Q: What does r²SCAN give for rhombohedral Hf₂Al₄C₅ in No. 166?
A: The total magnetic moment per atom is 0.0 μB/atom.

Task: estimate the r²SCAN result for trigonal CaBe₂P₂ in No. 164.
Answer: total magnetic moment per atom 0.0 μB/atom

Q: What does r²SCAN give for triclinic copper(II) tungstate?
A: The total magnetic moment per atom is 0.0 μB/atom.

Q: What does r²SCAN+rVV10 give for rhombohedral LiCaI₃ in No. 148?
A: The total magnetic moment per atom is 0.0 μB/atom.